Computed values

## Y₄N₃ (space group I4/mmm, No. 139), (100) surface, 7.3 Å film
HSEsol results
density of states within about 0.2 eV of the Fermi level: 0.343 states/eV per atom

## LuYO₄ (space group Cm, No. 8), (010) surface, 9.1 Å film
PBEsol results
calculated band gap: 2.61 eV

## La4Si2Sb (space group I-42d), Bi substituting for Si, 1 in 8
SevenNet-0 (machine-learned potential) results
substitution energy: -0.76 eV

## Ti₂Pd₂Ag (space group P4/mbm, No. 127), (100) surface, 11.1 Å film
MACE-MPA-0 (machine-learned potential) results
surface energy: 1.65 J/m²

## LiBaAlF₆ (space group P312, No. 149), (112̄0) surface, 10.3 Å film
r2SCAN results
ionization energy: 8.29 eV

## LaRuZn, (101̄0)-oriented film, about 12 Å thick (on the ordered crystal's own axes), with Y for the outermost La
PBEsol results
density of states within about 0.2 eV of the Fermi level: 0.681 states/eV per atom

## Mg3La4Ag (space group P4/mmm)
HSEsol results
density of states within about 0.4 eV of the Fermi level: 0.812 states/eV per atom

## Sc₄FeCo₃ (space group I4/mmm, No. 139), (100) surface, 8.7 Å film
r2SCAN results
density of states within about 0.2 eV of the Fermi level: 0.658 states/eV per atom
largest spin moment on one atom: 2.635 μB

## FeCu₈ (space group I4/mmm, No. 139), (110) surface, 10.7 Å film
HSE06 results
remark: not the ground state
calculated band gap: 0.00 eV

## Y₃Sb₂Se (space group P3̄m1, No. 164), (112̄0) surface, 8.5 Å film
PBEsol results
surface energy: 1.07 J/m²

## SrCaSi (space group F4̄3m, No. 216), (110) surface, 12.9 Å film
rSCAN results
remark: doubtful: it includes the strain energy of another functional's geometry
surface energy: 0.68 J/m²

## perovskite YGaO₃, (001) surface, 10.5 Å film
HSE06 results
electron affinity: 2.73 eV